Within r2SCAN on HSE06 geometries, a H–Si defect pair (H_i–Si_C) in 4H-SiC (4H polytype, charge 0, spin 1/2, on the hexagonal site of C, about Cs symmetry, nucleus: C with 4 Si at 1.87 to 1.90 Å, 4.78 Å from the atom with the most spin) (remark: this charge is never the stable one; in a test radical the isotropic part was over 25% off the all-electron value) is found to have an isotropic ¹³C hyperfine coupling constant of 21.6 MHz and an anisotropic ¹³C HFC A_aniso (A∥ = A_iso + 2A_aniso) of 3.16 MHz.